formula	space group	functional	calculated smallest valence-to-conduction band separation at the same k-point [eV]
rubidium aluminate	Fd3̄m	DFT-PBE	3.36